When Cd substituting for Al (site 2 of 4) in IrAl [P3m1] (under -3% of biaxial strain in the (0001) plane, 1 in 16) is calculated with PET-OMat-S (machine-learned potential), the substitution energy is 2.35 eV. We ran PET-OMat-S (machine-learned potential) on Si substituting for Ge in HfGeO4 [Cmmm] (1 in 4) and found that its substitution energy is -2.35 eV. When Al substituting for C (site 1 of 2) in CSi3 [P3m1] (1 in 8) is calculated with SCAN (remark: doubtful: it includes the strain energy of another functional's geometry), the substitution energy is 1.57 eV. When a Se_Br center in a sheet of Y2C2IBr (1 in 4) is calculated with DFT (LDA), the substitution energy is 1.42 eV. We ran PET-MAD-S 1.6 (machine-learned potential) on a Ga_Zn center in ZnSiAs2 [R3m, #160] (1 in 7) and found that its substitution energy is -0.07 eV. We ran DFT (r2SCAN) on a Pb_In center (site 2 of 3) in Th3In5 [Cmcm, #63] (1 in 20) and found that its substitution energy is 0.24 eV. When a Bi_Se center (next to 2 Ta and 1 Zr) in a sheet of HfZrTaSe6 (1 in 18) is calculated with DFT (PBE) (remark: doubtful: it includes the strain energy of another functional's geometry), the substitution energy is 2.04 eV. We ran SevenNet-l3i5 (machine-learned potential) on a Se_Te center (next to 3 Mo) in WMoTe4 [P-6m2, #187] (1 in 16) (remark: doubtful: it includes the strain energy of another functional's geometry) and found that its substitution energy is -0.44 eV. When a Si_Al center in WZ AlAs (1 in 24) is calculated with DFT (PBEsol), the substitution energy is 1.81 eV. When a Sb_Se center in trigonal Se [P3_121, #152] (1 in 27) is calculated with PET-OMat-S+D3(BJ) (machine-learned potential), the substitution energy is 0.09 eV. We ran DFT (PBEsol) on a Cl_Se center in Li4SrSe2Br2 [P4/mmm, #123] (1 in 8) and found that its substitution energy is 0.40 eV. When a Hf_Ti center (14-fold site) in Ti [Cmmm, #65] (under +3% of biaxial strain in the (10-10) plane, 1 in 36) is calculated with PET-MAD-S 1.6 (machine-learned potential), the substitution energy is 0.02 eV. When a P_S center (site 2 of 2) in Pb4S3Se [R-3m, #166] (1 in 12) is calculated with r2SCAN+SOC (remark: doubtful: it includes the strain energy of another functional's geometry), the substitution energy is 1.81 eV. We ran DFT (PBEsol) on a Zn_Ga center in GaAlP2 [P-4m2, #115] (1 in 8) (remark: doubtful) and found that its substitution energy is 1.02 eV. We ran DFT (PBEsol) on W substituting for Ta in AlB2-type TaB2 [P6/mmm] (1 in 8) and found that its substitution energy is 1.74 eV. When Ga substituting for Cd in CdZn3S3Se [R3m] (1 in 4) is calculated with DFT (LDA) (remark: doubtful: it includes the strain energy of another functional's geometry), the substitution energy is 0.90 eV. We ran SevenNet-0+D3(BJ) (machine-learned potential) on Ta substituting for Hf (site 2 of 2) in Hf2GeSiO8 [C2] (1 in 4) and found that its substitution energy is 3.10 eV. We ran revTPSS on P substituting for Se in Al2SeS [P-6m2] (1 in 18) (remark: doubtful: it includes the strain energy of another functional's geometry) and found that its substitution energy is 1.92 eV. We ran PET-OMat-S (machine-learned potential) on Br substituting for S in WMoSTe3 [P3m1] (1 in 4) (remark: doubtful: it includes the strain energy of another functional's geometry) and found that its substitution energy is 0.76 eV. We ran PBE+D3(BJ) on Ga substituting for Si in Ge3Si [Pmn21] (1 in 8) (remark: doubtful: it includes the strain energy of another functional's geometry) and found that its substitution energy is 0.09 eV. We ran DFT (r2SCAN) on Zn substituting for Pt (next to 4 Bi, 3 Lu and 1 Sc) in LuScPt2Bi2 [R3m] (1 in 8) and found that its substitution energy is 3.44 eV. When a Bi_Ti center (site 1 of 2) in HfTi3N4 [Cmmm, #65] (1 in 12) is calculated with PW91 (remark: doubtful: it includes the strain energy of another functional's geometry), the substitution energy is 8.67 eV. We ran DFT (r2SCAN) on a La_Ta center in TaIrO4 [Pmn2_1, #31] (1 in 4) and found that its substitution energy is -1.72 eV. We ran DFT (PBE) on an As_Ge center in GeSi4 [C2/m, #12] (1 in 6) (remark: doubtful: it includes the strain energy of another functional's geometry) and found that its substitution energy is 0.63 eV.